{"formula": "F loss from SiF₄* to give SiF₃* and F* on the Si-terminated (110) facet of Mo₃Si already carrying 14.8 Si adatoms per nm²", "case": "simulation cell of 1.35 nm² in the surface plane", "xc": "harmonic transition-state theory on RPBE//rev-vdW-DF2", "remark": "the surface itself rearranges; the layer rearranges into a higher form than its reference, and a lower one may exist; an adsorbed state may be short-lived; the layer has a lower arrangement that the search missed", "300 °C reverse rate constant per site at unit coverages, log10(k/s⁻¹)": -3.8}
{"formula": "H loss from N(CH₃)₂* to give CH₃NCH₂* and H* on the Al-terminated (110) facet of Al₃Ta already carrying 17.2 Al adatoms per nm²", "case": "simulation cell of 1.4 nm² in the surface plane", "xc": "harmonic transition-state theory on RPBE//rev-vdW-DF2", "remark": "the surface itself rearranges; the barrier may be too high, as the path starts above the reactants' lowest state; the saddle has no imaginary mode on a rigid slab", "300 °C reverse rate constant per site at unit coverages, log10(k/s⁻¹)": 8.4}
{"formula": "the reaction CF3CHCHC(CF3)O* → CF3CCHC(CF3)O* + H* on Al/Cu-terminated θ-CuAl2(101)", "xc": "harmonic transition-state theory on rev-vdW-DF2", "remark": "this method missed its lab check on barriers", "300 °C reverse rate constant per site at unit coverages, log10(k/s⁻¹)": 3.5, "log10 of the reactive sticking coefficient at 300 °C": 0.0}
{"formula": "the reaction RuCl2(CO)3* + Si(CH3)3* → RuCl(CO)3* + SiCl(CH3)3* on Ru(0001)", "xc": "harmonic transition-state theory on optB88-vdW//rev-vdW-DF2", "remark": "the same calculation in rev-vdW-DF2 missed its lab check on barriers; a ligand is bound by another atom than usual; an earlier saddle may be higher", "300 °C reverse rate constant per site at unit coverages, log10(k/s⁻¹)": 1.7}
{"formula": "HCN* dissociation to CN* + H* on the NiSi(111) surface exposing both Ni and Si", "xc": "harmonic transition-state theory on r2SCAN+rVV10//rev-vdW-DF2", "remark": "the same calculation in rev-vdW-DF2 missed its lab check on barriers", "300 °C reverse rate constant per site at unit coverages, log10(k/s⁻¹)": 4.1}
{"formula": "CH₃CH₂OH* → CH₃CH₂O* + H* on Mo(110) already carrying 8.9 × 10¹⁴ Cl adatoms/cm²", "case": "simulation cell of 1.12 nm² in the surface plane", "xc": "harmonic transition-state theory on RPBE//rev-vdW-DF2", "remark": "the layer rearranges into a higher form than its reference, and a lower one may exist", "300 °C reverse rate constant per site at unit coverages, log10(k/s⁻¹)": 5.3}
{"formula": "decomposition of *CCHC to *CHC and *C on O-modified Rh(211) (O adatom coverage 19.7 nm⁻²)", "case": "simulation cell of 1.07 nm² in the surface plane", "xc": "harmonic transition-state theory on RPBE//rev-vdW-DF2", "remark": "the surface itself rearranges; the layer rearranges into a higher form than its reference, and a lower one may exist; an adsorbed state may be short-lived; may include a further rebuilding of the surface", "300 °C reverse rate constant per site at unit coverages, log10(k/s⁻¹)": -2.0}
{"formula": "Langmuir–Hinshelwood reaction between Mo(NH)F₄* and H* giving Mo(NH)F₃* and HF* on Mo/N-terminated beta-Mo₂N(001)", "xc": "harmonic transition-state theory on RPBE//rev-vdW-DF2", "remark": "a lower minimum than the products' lies just after the saddle; only an estimate, as no saddle converged", "300 °C reverse rate constant per site at unit coverages, log10(k/s⁻¹)": 5.2}
{"formula": "SiH₂I₂(ad) → SiH₂I(ad) + I(ad) on Co/Si-terminated CoSi(100) precovered with 20.5 × 10¹⁴ Co atoms/cm²", "case": "simulation cell of 1.17 nm² in the surface plane", "xc": "harmonic transition-state theory on RPBE//rev-vdW-DF2", "remark": "an adsorbed state may be short-lived; further bonds break past the saddle", "300 °C reverse rate constant per site at unit coverages, log10(k/s⁻¹)": -9.2}
{"formula": "the reaction Si2H6* → 2 SiH3* on Si-terminated tetragonal MoSi2(112) precovered with 6.5 Br per nm²", "case": "1.24 nm² cell", "xc": "harmonic transition-state theory on RPBE//rev-vdW-DF2", "remark": "the surface itself rearranges; the layer rearranges into a higher form than its reference, and a lower one may exist; the layer has a lower arrangement that the search missed; DFT didn't follow the whole path", "300 °C reverse rate constant per site at unit coverages, log10(k/s⁻¹)": -2.2}
{"formula": "elementary step H₂O(ads) + I(ads) → HI(ads) + OH(ads) on η2-CuAl(001) (Al/Cu termination, axes b < c < a)", "xc": "harmonic transition-state theory on rev-vdW-DF2", "remark": "this method missed its lab check on barriers", "300 °C reverse rate constant per site at unit coverages, log10(k/s⁻¹)": 11.8}
{"formula": "reaction TaCl* → Ta* + Cl* on Si-terminated TaSi₂(101̄2) precovered with 5.2 Cl per nm²", "case": "simulation cell of 1.53 nm² in the surface plane", "xc": "harmonic transition-state theory on optB88-vdW//rev-vdW-DF2", "remark": "the same calculation in rev-vdW-DF2 missed its lab check on clean surfaces' barriers; the surface itself rearranges; the barrier may be too high, as the path starts above the reactants' lowest state; the saddle has no imaginary mode on a rigid slab; the layer rearranges into a higher form than its reference, and a lower one may exist; the barrier may be too low, as DFT didn't follow the whole path", "300 °C reverse rate constant per site at unit coverages, log10(k/s⁻¹)": -5.6}
{"formula": "the reaction Si2H6* → SiH3SiH2* + H* on Si-terminated CoSi2(111) precovered with 1.8 PF3 per nm²", "case": "1.12 nm² cell", "xc": "harmonic transition-state theory on RPBE//rev-vdW-DF2", "remark": "an adsorbed state may be short-lived; the barrier may be far too high, as the top wasn't joined to the reactant; no saddle, as the path falls straight to the products", "300 °C reverse rate constant per site at unit coverages, log10(k/s⁻¹)": 3.2}
{"formula": "decomposition of surface-bound NH₃ to surface-bound NH₂ and H on Ir(211) with 9.1 coadsorbed NH per nm²", "case": "simulation cell of 1.09 nm² in the surface plane", "xc": "harmonic transition-state theory on optB88-vdW//rev-vdW-DF2", "remark": "the same calculation in rev-vdW-DF2 missed its lab check on clean surfaces' barriers; the layer rearranges into a higher form than its reference, and a lower one may exist", "300 °C reverse rate constant per site at unit coverages, log10(k/s⁻¹)": 5.8}
{"formula": "the reaction Si2Cl6* → 2 SiCl3* on Si-terminated NbSi2(10-12) precovered with 3.9 Si per nm²", "case": "1.53 nm² cell", "xc": "harmonic transition-state theory on RPBE//rev-vdW-DF2", "remark": "the surface itself rearranges; the search may have missed a lower arrangement of the layer; DFT didn't follow the whole path", "300 °C reverse rate constant per site at unit coverages, log10(k/s⁻¹)": -9.7}
{"formula": "CH₃C(CH₃)CH₃* dissociation to CH₃C(CH₂)CH₃* + H* on the RuAl(110) surface exposing both Al and Ru", "xc": "harmonic transition-state theory on r2SCAN+rVV10//rev-vdW-DF2", "remark": "the same calculation in rev-vdW-DF2 missed its lab check on barriers; the slab's lower magnetic state isn't used", "300 °C reverse rate constant per site at unit coverages, log10(k/s⁻¹)": 4.9}
{"formula": "splitting of Si₂H₆* into 2 SiH₃* on the silicon-terminated (210) plane of HfSi (b the shortest axis, a the longest)", "xc": "harmonic transition-state theory on RPBE//rev-vdW-DF2", "300 °C reverse rate constant per site at unit coverages, log10(k/s⁻¹)": 8.0, "log10 of the reactive sticking coefficient at 300 °C": -1.5}
{"formula": "reaction HCl* → Cl* + H* on Ru/Si-terminated CsCl-type RuSi(110) precovered with 3.1 Cl per nm²", "case": "simulation cell of 0.97 nm² in the surface plane", "xc": "harmonic transition-state theory on r2SCAN+rVV10//rev-vdW-DF2", "remark": "the same calculation in rev-vdW-DF2 missed its lab check on clean surfaces' barriers", "300 °C reverse rate constant per site at unit coverages, log10(k/s⁻¹)": 3.3}
{"formula": "elementary step WCl₆* → WCl₅* + Cl* on tetragonal WSi₂(112) (Si termination) with CH₃ pre-adsorbed at 4.8 per nm²", "case": "simulation cell of 1.24 nm² in the surface plane", "xc": "harmonic transition-state theory on rev-vdW-DF2", "remark": "this method missed its lab check on clean surfaces' barriers; an adsorbed state may be short-lived; the barrier may be too high, as the path starts above the reactants' lowest state; the layer rearranges into a higher form than its reference, and a lower one may exist", "300 °C reverse rate constant per site at unit coverages, log10(k/s⁻¹)": 8.6}
{"formula": "reaction NH* → H* + N* on Al/Co-terminated CoAl(110) precovered with 6.6 Al(CH3) per nm²", "case": "simulation cell of 0.91 nm² in the surface plane", "xc": "harmonic transition-state theory on optB88-vdW//rev-vdW-DF2", "remark": "the same calculation in rev-vdW-DF2 missed its lab check on clean surfaces' barriers; the barrier may be too high, as the path starts above the reactants' lowest state; the layer rearranges into a higher form than its reference, and a lower one may exist", "300 °C reverse rate constant per site at unit coverages, log10(k/s⁻¹)": 0.0}
{"formula": "reaction HfCp2(NH)* + H* → HfCp(NH)* + CpH* on Hf/N-terminated HfN(100)", "xc": "harmonic transition-state theory on rev-vdW-DF2", "remark": "this method missed its lab check on barriers; the saddle is only one stage's, and another may be higher; the barrier may be far too high, as the path may not begin at the reactant's lowest pose; DFT didn't follow the whole path", "300 °C reverse rate constant per site at unit coverages, log10(k/s⁻¹)": 0.9}
{"formula": "elementary step Mo(CO)₆* + * → Mo(CO)₅* + CO* on Si-terminated Mo₅Si₃(110)", "xc": "harmonic transition-state theory on RPBE//rev-vdW-DF2", "remark": "a ligand is bound by another atom than usual", "300 °C reverse rate constant per site at unit coverages, log10(k/s⁻¹)": -10.3}
{"formula": "SiCl₃OC(CH₃)(CHC(CH₃)(O))* → SiCl₂OC(CH₃)(CHC(CH₃)(O))* + Cl* on Sc/Si-terminated ScSi(010) (axes c < a < b)", "xc": "harmonic transition-state theory on optB88-vdW//rev-vdW-DF2", "remark": "the same calculation in rev-vdW-DF2 missed its lab check on barriers; it probably has a faster way to split", "300 °C reverse rate constant per site at unit coverages, log10(k/s⁻¹)": -9.3, "log10 of the reactive sticking coefficient at 300 °C": 0.0}
{"formula": "the reaction Ta(NH2)I5* → Ta(NH)I5* + H* on N-terminated ε-TaN(10-11)", "xc": "harmonic transition-state theory on optB88-vdW//rev-vdW-DF2", "remark": "the same calculation in rev-vdW-DF2 missed its lab check on barriers; a pose with a barely broken bond is lower; only an estimate, as no saddle converged", "300 °C reverse rate constant per site at unit coverages, log10(k/s⁻¹)": 3.8}
{"formula": "surface reaction NiCl₂(ads) → NiCl(ads) + Cl(ads) on Al/Ni-terminated NiAl(110) initially covered with C₂H₅ at 5.3 per nm²", "case": "simulation cell of 0.94 nm² in the surface plane", "xc": "harmonic transition-state theory on RPBE//rev-vdW-DF2", "remark": "an adsorbed state may be short-lived; the layer rearranges into a lower form than its reference; the layer has a lower arrangement that the search missed; the saddle has no imaginary mode on a rigid slab; counts from the reactant's rearranged layer; the top may be too high, as its layer is in a higher form than the reactant's", "300 °C reverse rate constant per site at unit coverages, log10(k/s⁻¹)": 0.2}
{"formula": "decomposition of adsorbed Al(C₂H₅)₃I to adsorbed Al(C₂H₅)₂I and adsorbed C₂H₅ on Al/Sc-terminated Al₃Sc(111)", "xc": "harmonic transition-state theory on r2SCAN+rVV10//rev-vdW-DF2", "remark": "the same calculation in rev-vdW-DF2 missed its lab check on barriers; an adsorbate has partly split; the barrier may be far too high, as the top wasn't joined to the reactant; no saddle, as the path falls straight to the products", "300 °C reverse rate constant per site at unit coverages, log10(k/s⁻¹)": 1.3}
{"formula": "reaction Ni(tmeda)(CH3)Cl* → Ni(tmeda)Cl* + CH3* on Al-terminated Ni2Al3(10-11)", "case": "tmeda: tetramethylethylenediamine", "xc": "harmonic transition-state theory on RPBE//rev-vdW-DF2", "300 °C reverse rate constant per site at unit coverages, log10(k/s⁻¹)": 1.1}